Q: What does r2SCAN on HSE06 geometries give for Ta on Al's site in wurtzite AlN in P63mc (charge 0, spin 1, about C3v symmetry, nucleus: N with 4 Al at 1.92 to 1.97 Å and 1 Ta at 2.65 Å, 2.65 Å from the atom with the most spin) (remark: in a test radical the isotropic part was over 25% off the all-electron value)?
A: The isotropic ¹⁴N hfcc is 0.60 MHz and the nitrogen-14 anisotropic hyperfine parameter (A∥ − a)/2 is -0.38 MHz.